DFT results

crystal, case, theory, effective coordination number of Ca, mean bond distance of Ca to its bonded neighbours [angstrom], effective coordination number of Zr, mean bond distance of Zr to its bonded neighbours [angstrom], effective coordination number of O, mean bond distance of O to its bonded neighbours [angstrom]
polar o-ZrO2 with 3.12% of the cations replaced by Ca and 1.56% of the O sites left vacant as compensation, "clamped to the polar phase's (111) plane at -3% biaxial strain, in its own lowest orientation, one quasi-random Zr31CaO63 cell", r²SCAN+rVV10, 6.1, 2.284, 6.6, 2.122, 3.4, 2.124